DFT results

Q: What does r²SCAN+rVV10 with HSE06 band edges give for the Co interstitial in hexagonal boron nitride (remark: a lower state may be missing; such peaks were too low in GaN)?
A: The emission peak if radiative (hole capture at charge 0) is 3.07 eV.

Q: What does LAK ΔSCF on r²SCAN geometries give for an O atom (bonded to 1 Si at 1.73 Å and 3 Hf at 2.26 to 2.27 Å; bonded to the added Si; 4.4 Å into the monoclinic HfO2(010) from the electrode's outer plane) at Si on Hf's site (3.4 Å into the monoclinic HfO2(010) from the electrode's outer plane) in a stack of TiN(001)/monoclinic HfO₂(010)/TiN(001) capacitor with excess oxygen (7.5 atoms/nm²) (remark: atoms' shifts narrowly missed their lab check; one small model of the interface)?
A: The core-level O 1s binding-energy shift (relative to the same atom without the defect) is 1.25 eV.

Task: estimate the scalar-relativistic r²SCAN result for an isolated pair of neutral Ti and Co atoms (lowest electronic state found, head-on collision, by centre-of-mass energy) (remark: not checked against measurements; r2SCAN's free Ti atom has a configuration that isn't the lowest in CCSD(T); r2SCAN's free Co atom has a configuration that isn't the lowest in CCSD(T)).
Answer: distance of closest approach (at 1 eV) 1.414 Å, distance of closest approach (at 3 eV) 1.358 Å, distance of closest approach (at 10 eV) 1.244 Å, distance of closest approach (at 30 eV) 1.091 Å and distance of closest approach (at 100 eV) 0.883 Å

Task: estimate the ωB97M-V/SMD//B3LYP-D4 with no outer waters and a literature proton hydration energy result for the aqueous equilibrium [GaF(H2O)5]²⁺ ⇌ [GaF(OH)(H2O)4]⁺ + H⁺ (remark: this method missed its lab check; the method's mean absolute error on like measurements is 4.1 log units).
Answer: pKa at 25 °C -2.9 and standard Gibbs energy of reaction at 25 °C -16.3 kJ/mol

Q: What does HSE06 on r²SCAN geometries give for an O atom (bonded to 3 In and 1 Zn; 3.24 Å from the defect) at interstitial H (charge +1; as a hydroxyl; nearest metals Zn at 2.4 Å, Zn at 2.5 Å, Zn at 2.7 Å, In at 3.1 Å and Ga at 3.4 Å) in reduced-density amorphous InGaZnO₄ (ρ = 5.53 g cm⁻³) (remark: such values missed their lab check; a learned potential made the glass; includes a lasting rearrangement of the glass)?
A: The quadrupole coupling C_Q of ¹⁷O is -3.24 MHz.

Q: What does r²SCAN+rVV10 give for the reaction N-H* + MoCl5 → N-MoCl4* + HCl at a full inhibitor layer of (dimethylamino)trimethylsilane (bound by SiMe3(NMe2) + H* → SiC3H9* + C2H7N; 2.5 per nm²) on a-Si₂N₂O with mixed termination (1.7 NH₂ + 3.4 OH + 3.4 NH per nm²) (1.18 nm² cell) (remark: not checked against measurements; its edge-sharing tetrahedra may be unusually reactive; one patch of a glass that a learned potential made; the slab has a lower form)?
A: The transition-state energy (relative to the separated reactants) is 0.01 eV, the activation barrier (from the adsorbed state) is 0.59 eV, the shift of the transition-state energy by the inhibitor (inhibited less uninhibited surface, each at its best site) is 0.56 eV and the reaction energy (from the separated reactants to the separated products) is 0.34 eV.

Task: estimate the scalar-relativistic Hartree-Fock result for an isolated P⁰–La⁰ atom pair (lowest electronic state found, relative to the separate atoms) (remark: not checked against measurements).
Answer: interaction energy (2 Å apart) 1.274 eV and interaction energy (2.2 Å apart) -0.467 eV

Q: What does PBE0-D3(BJ)//ωB97X-D3(BJ) give for the silyl-transfer reaction PtCl₂(CO)₂ + SiH₄ → Pt(SiH₃)Cl(CO)₂ + HCl in the gas phase (remark: not checked against measurements)?
A: The transition-state enthalpy at 298 K (relative to the separated reactants, singlet path, step 1 of 2) is 97.8 kJ/mol.

Q: What does r²SCAN+rVV10 give for the reaction O-H* + HfCp(NMe2)3 → O-Hf(C5H5)(NMe2)2* + HNMe2 (HfCp(NMe2)3 = (cyclopentadienyl)tris(dimethylamido)hafnium) at a full inhibitor layer of butanoic acid (bound by nPrCOOH + OH* → C4H7O2* + H2O; 3.4 per nm²) on a-SiO₂ slab with 4.1 surface OH per nm² (1.45 nm² cell) (remark: not checked against measurements; from a constrained structure, not a true saddle; one patch of a glass that a learned potential made; the slab has a lower form)?
A: The transition-state energy (relative to the separated reactants) is 0.21 eV, the activation barrier (from the adsorbed state) is 1.05 eV and the shift of the transition-state energy by the inhibitor (inhibited less uninhibited surface, each at its best site) is 1.80 eV.

Q: What does ωB97M-V/SMD//B3LYP-D4 give for attack by OH⁻(aq) on the SiON model cluster SiF₃-OSi(NH₂)₃ with rupture of the Si–O bond (3 further explicit waters, etchant at 1 mol/L, associative path) (remark: this method missed its lab check; in ωB97M-V/SMD it lies below a neighboring minimum, so is no barrier from that side)?
A: The Gibbs energy of the second transition state relative to the separated reactants (2 H transfers, 25 °C) is 15.4 kJ/mol, the Gibbs energy of the third transition state relative to the separated reactants (Si-O forms, 25 °C) is -35.4 kJ/mol and the Gibbs energy of the fourth transition state relative to the separated reactants (H transfer, 25 °C) is -41.4 kJ/mol.

Q: What does r2SCAN meta-GGA give for an H atom (of a hydroxyl; nearest O at 0.988 and 1.82 Å; its O has Zn at 2.03 Å (which has 4 O), In at 2.29 Å (5 O)) at interstitial H (charge -1; as a hydroxyl; nearest metals In at 2.6 Å, Zn at 2.6 Å, In at 2.7 Å, Zn at 2.7 Å and In at 2.8 Å) in a-InGaZnO (In:Ga:Zn = 5:1:6) (remark: such values missed their lab check, which had only other elements; a learned potential made the glass; the structure isn't a minimum in HSE06; it may ionize in a larger cell; metals trap two of the electrons, and in HSE06 such forms are almost never as stable as charge +1)?
A: The quadrupole coupling C_Q of ²H is 0.225 MHz and the field-gradient asymmetry η is 0.02.

Q: What does transition-state theory on optB88-vdW//r²SCAN+rVV10 give for the reaction MoCl5 → MoCl4* + Cl* at a full inhibitor layer of 3-hexyne (bound by hexyne → C6H9* + ½ H2; 3.0 per nm²), less one molecule per cell, on clean Pt(111) surface (1.67 nm² cell, gas at 10 Pa) (remark: not checked against measurements; an unconfirmed saddle; the product can fall back, so it assumes a further step that takes 1 s; with estimated vibrations)?
A: The log10 of the net rate per site in s⁻¹, ignoring competing reactions (250 °C) is -4.0, the log10 of the net rate per site in s⁻¹, ignoring competing reactions (400 °C) is -4.4 and the log10 of the net rate per site in s⁻¹, ignoring competing reactions (550 °C) is -6.0.

Task: estimate the r²SCAN-D4/SMD//B3LYP-D4 result for the aqueous cleavage of the B-O bond of B(OH)F-OSi(OH)3 (a cluster model of borosilicate glass) by HF2⁻ (3 further explicit waters, etchant at 1 mol/L, associative path) (remark: this method missed its lab check).
Answer: Gibbs energy barrier at 25 °C (largest rise from the reactants or any minimum reached first) 52.7 kJ/mol and log10 of the Eyring rate per bond in s⁻¹ (25 °C, 1 mol/L of etchant) 3.6

Task: estimate the r²SCAN-D4//ωB97X-D3(BJ) result for InClI → InI + Cl (gas phase) (remark: not checked against measurements).
Answer: bond dissociation energy at 0 K 2.21 eV

Task: estimate the r2SCAN meta-GGA result for a suspended (110)-oriented film, 0.21 nm in thickness, of ruthenium aluminide (RuAl) (Pm3̄m) (1 atomic layer) (remark: this method missed its lab check on elements' work functions; magnetic here, unlike the bulk, perhaps spuriously).
Answer: work function 4.72 eV

Task: estimate the RPBE//rev-vdW-DF2 result for CH₃C(CH₂)CH₂* → CH₃C(CH)CH₂* + H* on Al/Ni-terminated NiAl(110).
Answer: activation barrier from the adsorbed reactant 1.10 eV